Calculated properties

hybrid DFT (HSE06) predicts that an As<sub>Al</sub> center in wurtzite aluminium nitride (charge +1, spin 1/2, about Cs symmetry, nucleus: N with 3 Al at 1.88 to 1.91 Å and 1 As at 2.04 Å, with the most spin) (remark: this charge is never the stable one) has a ¹⁴N Fermi contact hyperfine constant of 78.0 MHz, a dipolar hyperfine coupling T of ¹⁴N (A∥ = A<sub>iso</sub> + 2T) of 13.0 MHz, an e²Qq/h (¹⁴N) of 2.22 MHz, a η<sub>Q</sub> of 0.01, a net unpaired spin inside the atomic Voronoi polyhedron of 0.261 electrons and a l = 0 projected spin population in the atom's PAW sphere of 0.028 electrons.
DD-PBE0 on HSE06 geometries gives the O<sub>N</sub>–P<sub>Si</sub> pair in beta-trisilicon tetranitride (P6<sub>3</sub>/m) (charge +1, spin 1/2, on the N site with 3 Si at a mean 1.73 Å, about Cs symmetry, nucleus: N with 3 Si at 1.74 to 1.75 Å, 2.61 Å from the atom with the most spin) (remark: this charge is never the stable one) a ¹⁴N Fermi contact hyperfine constant of 4.97 MHz, a dipolar hyperfine coupling T of ¹⁴N (A∥ = A<sub>iso</sub> + 2T) of 3.08 MHz, an e²Qq/h (¹⁴N) of -1.95 MHz and a net unpaired spin inside the atomic Voronoi polyhedron of 0.059 electrons.
hybrid DFT (HSE06) predicts that the N<sub>i</sub>–N<sub>i</sub> pair in wurtzite gallium mononitride (charge +1, spin 1/2, about C1 symmetry, nucleus: N with 1 N at 1.40 Å and 3 Ga at 1.94 to 2.01 Å, 1.4 Å from the atom with the most spin) has a ¹⁴N Fermi contact hyperfine constant of -0.70 MHz, a dipolar hyperfine coupling T of ¹⁴N (A∥ = A<sub>iso</sub> + 2T) of 2.49 MHz, an e²Qq/h (¹⁴N) of 4.32 MHz, a η<sub>Q</sub> of 0.21, a net unpaired spin inside the atomic Voronoi polyhedron of 0.038 electrons and a p-projected spin magnetization within the atom's PAW sphere of 0.018 electrons.
PBEsol on HSE06 geometries gives the N<sub>O</sub>–H<sub>i</sub> pair in disilicon dinitride oxide (Si<sub>2</sub>N<sub>2</sub>O) (Cmc2<sub>1</sub>) (charge -1, spin 1/2, about Cs symmetry, nucleus: N with 3 Si at 1.71 to 1.76 Å, 1.76 Å from the atom with the most spin, mean of 2 alike) (remark: this charge is never the stable one) a ¹⁴N Fermi contact hyperfine constant of 32.6 MHz, a dipolar hyperfine coupling T of ¹⁴N (A∥ = A<sub>iso</sub> + 2T) of 0.79 MHz, an e²Qq/h (¹⁴N) of -2.06 MHz and a net unpaired spin inside the atomic Voronoi polyhedron of 0.041 electrons.